When rutile-type ruthenium(IV) oxide is calculated with r2SCAN+rVV10, the magnetic moment per atom is 0.0 μB/atom.

We ran DFT-r2SCAN on Cu₂S (copper(I) sulfide) [Cmc2₁] and found that its magnetic moment per atom is 0.0 μB/atom.

When Ge₂Te [R-3m] is calculated with r2SCAN+rVV10, the magnetic moment per atom is 0.0 μB/atom.

When ordered In₀.₂₅Ga₀.₇₅Sb [I-43m] is calculated with r2SCAN+rVV10, the magnetic moment per atom is 0.0 μB/atom.